First-principles data

trigonal Ni3Ir2Co5 (space group P3m1, No. 156), at the lattice parameters of Ru3Ir2Co5
functional: vdW-DF-cx
total magnetic moment per atom: 1.11 Bohr magnetons per atom

orthorhombic uranium diarsenide (space group Pnma, No. 62), ε_biax = +3.6% in the (100) plane
functional: DFT-LDA
total magnetic moment per atom: 0.66 Bohr magnetons per atom

Fe6Mg2SnPb3 (space group Imm2), at 9 GPa
functional: r²SCAN
total magnetic moment per atom: 1.15 Bohr magnetons per atom

rhombohedral KNdO2 (space group R-3m, No. 166), +1.5% (10-10) biaxial strain, out-of-plane dimension fixed
functional: MS-PBEl
total magnetic moment per atom: 0.75 Bohr magnetons per atom